| Formula | Symmetry | Case | expt. | Theory | Result |
|---|---|---|---|---|---|
| MnFe2Co3Ni6 | Pmm2, no. 25 | - | - | DFT-PBEsol | density 9.066 g/cc; average nearest-neighbor distance ⟨dNN⟩ 2.451 Å; a 3.478 Å; b-axis length 3.509 Å; lattice parameter c 10.44 Å; average Co-site bond length (12 nearest neighbors) 2.468 Å |
| Tl2NiPbTe4 | I-42m | - | - | DFT-PBEsol | density 8.745 g/cc; average nearest-neighbor distance ⟨dNN⟩ 2.734 Å; a 8.294 Å; lattice parameter c 6.543 Å; average Pb-site bond length (4 nearest neighbors) 3.177 Å |
| gamma-VH2 | - | - | density = 4.51 g/cm³, a = 4.27 Å (γ, fcc) | DFT-PBE | density 4.712 g/cc; average nearest-neighbor distance ⟨dNN⟩ 1.823 Å; a 4.211 Å; average V-site bond length (8 nearest neighbors) 1.823 Å |
| Na4PNI2 | P3m1 | - | - | DFT-PBE | density 3.012 g/cc; average nearest-neighbor distance ⟨dNN⟩ 2.681 Å; a 4.341 Å; lattice parameter c 13.20 Å; average I-site bond length (6 nearest neighbors) 3.225 Å |
| AlCu | P-6m2 | - | AlCu (η, C2/m): density = 5.31 g/cm³ | DFT-PBEsol | density 5.649 g/cc; average nearest-neighbor distance ⟨dNN⟩ 2.572 Å; a 2.759 Å; lattice parameter c 4.038 Å; average Al-site bond length (12 nearest neighbors) 2.665 Å |
| AlInC3N6 | R3c, no. 161 | - | - | DFT-PBEsol | density 3.212 g/cc; average nearest-neighbor distance ⟨dNN⟩ 1.384 Å; a 5.781 Å; lattice parameter c 28.06 Å; average Al-site bond length (6 nearest neighbors) 2.010 Å |
| TiSn4S8Se2 | P3m1 | - | - | PBE+D3(BJ) | density 4.650 g/cc; average nearest-neighbor distance ⟨dNN⟩ 2.572 Å; a 3.651 Å; lattice parameter c 28.99 Å; average Ti-site bond length (6 nearest neighbors) 2.478 Å |
| CuCr2Se4 | Fd-3m | +0.8% uniaxial strain along [001] | unstrained CuCr2Se4 (spinel, Fd-3m): density = 5.818 g/cm³ (ceramic, X-ray density) | DFT-PBEsol | density 5.995 g/cc; average nearest-neighbor distance ⟨dNN⟩ 2.385 Å; smallest first-neighbour distance of copper 2.346 Å; distance from copper to the furthest atom in its first coordination sphere 2.346 Å; mean lateral strain ε_lat -0.276 % |
| TiCoGe2 | P4/mmm, no. 123 | - | - | DFT-PBE | density 7.452 g/cc; average nearest-neighbor distance ⟨dNN⟩ 2.583 Å; a 2.907 Å; lattice parameter c 6.647 Å; average Ge-site bond length (12 nearest neighbors) 2.734 Å |
| CsTlIBr | P4/mmm, no. 123 | - | - | DFT-PBE | density 4.566 g/cc; average nearest-neighbor distance ⟨dNN⟩ 3.574 Å; a 5.261 Å; lattice parameter c 7.148 Å; average distance from the I site to the atoms in its nearest-neighbour shell 3.574 Å |
| LaLuTi2O6 | I-42m, no. 121 | - | - | DFT-r2SCAN | density 7.201 g/cc; average nearest-neighbor distance ⟨dNN⟩ 2.073 Å; a 5.433 Å; lattice parameter c 7.900 Å; average Ti-site bond length (6 nearest neighbors) 1.991 Å |
| Ni3HgO4 | Pm-3n, no. 223 | - | - | DFT-PBE | density 8.615 g/cc; average nearest-neighbor distance ⟨dNN⟩ 2.013 Å; a 5.538 Å; average Hg-site bond length (8 nearest neighbors) 2.398 Å |
| ordered In0.25Ga0.25Sc0.5N | P3m1, no. 156 | - | - | DFT-PBE | density 4.825 g/cc; average nearest-neighbor distance ⟨dNN⟩ 2.065 Å; a 3.482 Å; lattice parameter c 10.83 Å; average Sc-site bond length (4 nearest neighbors) 2.098 Å |
| LiPt2InF8 | I422, no. 97 | - | - | DFT-PBE | density 7.122 g/cc; average nearest-neighbor distance ⟨dNN⟩ 2.061 Å; a 5.411 Å; lattice parameter c 10.57 Å; average Pt-site bond length (4 nearest neighbors) 2.013 Å |
| MgHf11Si8 | P4/m, no. 83 | - | - | DFT-PBE | density 10.12 g/cc; average nearest-neighbor distance ⟨dNN⟩ 2.624 Å; a 7.002 Å; lattice parameter c 7.406 Å; average distance from the Hf site to the atoms in its nearest-neighbour shell 2.825 Å |
| MgCdCo4O8 | F-43m | -1.5% biaxial strain in the (110) plane | - | DFT-PBE | density 5.875 g/cc; average nearest-neighbor distance ⟨dNN⟩ 1.937 Å; smallest first-neighbour distance of magnesium 1.992 Å; distance from magnesium to the furthest atom in its first coordination sphere 2.014 Å; strain perpendicular to the (110) plane 1.495 % |
| Tl3F2Br | P-6m2, no. 187 | - | - | DFT-PBE | density 7.465 g/cc; average nearest-neighbor distance ⟨dNN⟩ 2.951 Å; a 4.057 Å; lattice parameter c 11.41 Å; average F-site bond length (6 nearest neighbors) 2.895 Å |
| Mn2OSe | R-3m, no. 166 | - | - | DFT-PBEsol | density 6.204 g/cc; average nearest-neighbor distance ⟨dNN⟩ 2.313 Å; a 3.408 Å; lattice parameter c 16.35 Å; average O-site bond length (6 nearest neighbors) 2.216 Å |
| Ba5Ge3H | I4/mcm, no. 140 | - | - | DFT-PBE | density 4.940 g/cc; average nearest-neighbor distance ⟨dNN⟩ 2.840 Å; a 8.546 Å; lattice parameter c 16.67 Å; average distance from the Ba site to the atoms in its nearest-neighbour shell 3.083 Å |
| FeCoC2 | Pmc2_1, no. 26 | - | - | DFT-PBE | density 7.018 g/cc; average nearest-neighbor distance ⟨dNN⟩ 1.730 Å; a 2.526 Å; b-axis length 3.761 Å; lattice parameter c 6.914 Å; average C-site bond length (2 nearest neighbors) 1.502 Å |
| NbSiC2 | P3m1, no. 156 | - | - | DFT-PBE | density 4.875 g/cc; average nearest-neighbor distance ⟨dNN⟩ 1.974 Å; a 3.218 Å; lattice parameter c 11.02 Å; average Nb-site bond length (4 nearest neighbors) 2.076 Å |
| TaNb2AsO10 | Pm | - | - | DFT-r2SCAN | density 4.667 g/cc; average nearest-neighbor distance ⟨dNN⟩ 1.823 Å; a 5.080 Å; b-axis length 3.458 Å; lattice parameter c 12.20 Å; angle β between the conventional lattice vectors a and c 92.14 ° |
| HfN | P-6m2 | - | HfN (Fm-3m): density = 13840 kg/m³ | DFT-PBEsol | density 13.73 g/cc; average nearest-neighbor distance ⟨dNN⟩ 2.277 Å; a 3.058 Å; lattice parameter c 2.874 Å; smallest separation between any hafnium atom and another atom 2.277 Å |
| AgTaO3 | R-3c | - | AgTaO3 (perovskite type): density = 9.244 g/cm³ (X-ray cell volume) | DFT-r2SCAN | density 9.235 g/cc; average nearest-neighbor distance ⟨dNN⟩ 2.080 Å; a 5.522 Å; lattice parameter c 13.76 Å; average Ag-site bond length (6 nearest neighbors) 2.626 Å |
| ordered Hf0.5Ti0.5N | P-3m1, no. 164 | - | - | DFT-r2SCAN | density 9.988 g/cc; average nearest-neighbor distance ⟨dNN⟩ 2.188 Å; a 3.043 Å; lattice parameter c 10.55 Å; average Ti-site bond length (6 nearest neighbors) 2.169 Å |
| TiZrCrN3 | P3m1, no. 156 | - | - | DFT-PBE | density 6.359 g/cc; average nearest-neighbor distance ⟨dNN⟩ 2.141 Å; a 3.099 Å; lattice parameter c 7.317 Å; average Ti-site bond length (6 nearest neighbors) 2.149 Å |
| Cs2ZnSnI6 | P4/m | - | - | DFT-PBEsol | density 4.939 g/cc; average nearest-neighbor distance ⟨dNN⟩ 3.080 Å; a 8.120 Å; lattice parameter c 6.176 Å; average Zn-site bond length (6 nearest neighbors) 2.874 Å |
| InScS3 | P6_3/mmc, no. 194 | - | - | DFT-PBEsol | density 3.745 g/cc; average nearest-neighbor distance ⟨dNN⟩ 2.524 Å; a 4.112 Å; lattice parameter c 15.50 Å; average distance from the S site to the atoms in its nearest-neighbour shell 2.591 Å |
| rock salt GeS | - | - | GeS (amorphous): density = 3.31 g/cm³ | DFT-r2SCAN | density 4.465 g/cc; average nearest-neighbor distance ⟨dNN⟩ 2.690 Å; a 5.380 Å; average S-site bond length (6 nearest neighbors) 2.690 Å |
| WP | P6_3mc, no. 186 | - | WP (MnP-type, Pnma): density = 12.3 g/cm³ | DFT-PBEsol | density 11.27 g/cc; average nearest-neighbor distance ⟨dNN⟩ 2.389 Å; a 2.994 Å; lattice parameter c 8.150 Å; smallest separation between any tungsten atom and another atom 2.389 Å |
| ordered Zr0.5Ti0.5O2 | I-4m2, no. 119 | - | Zr0.5Ti0.5O2 (orthorhombic, Pbcn): density = 5.15 g/cm³ (theoretical density from unit cell) | DFT-PBE | density 4.278 g/cc; average nearest-neighbor distance ⟨dNN⟩ 1.999 Å; a 3.919 Å; lattice parameter c 10.26 Å; average Zr-site bond length (6 nearest neighbors) 2.092 Å |
| ZrPtSi | F-43m, no. 216 | biaxially strained by -1.5% in the (001) plane | - | DFT-PBE | density 9.202 g/cc; average nearest-neighbor distance ⟨dNN⟩ 2.642 Å; smallest first-neighbour distance of silicon 2.642 Å; distance from silicon to the furthest atom in its first coordination sphere 2.642 Å; strain perpendicular to the (001) plane 1.730 % |